Computed values

AuSn2As [R-3m] by r2SCAN → 400–700 nm absorption cross section per volume of a sphere in water in the small-particle limit 7.5 μm²/μm³, 700–1350 nm absorption cross section per volume of a sphere in water in the small-particle limit 2.1 μm²/μm³
Au2 La1 Pd5 [I4/mmm] by r2SCAN → 400–700 nm absorption cross section per volume of a sphere in water in the small-particle limit 16 μm²/μm³, 700–1350 nm absorption cross section per volume of a sphere in water in the small-particle limit 3.8 μm²/μm³
plutonium monosulfide [R-3m] by r2SCAN → 400–700 nm absorption cross section per volume of a sphere in water in the small-particle limit 27 μm²/μm³, 700–1350 nm absorption cross section per volume of a sphere in water in the small-particle limit 5.1 μm²/μm³
Ca6Au5 [Immm] by r2SCAN → 400–700 nm absorption cross section per volume of a sphere in water in the small-particle limit 47 μm²/μm³, 700–1350 nm absorption cross section per volume of a sphere in water in the small-particle limit 3.9 μm²/μm³